orthorhombic As4 Sc5 Se1 (Immm, No. 71), Va_Sc^{0} defect (site 1 of 3), pure-element reservoirs, 30-atom supercell by MACE-MPA-0 (machine-learned potential) -> E_f 3.4 eV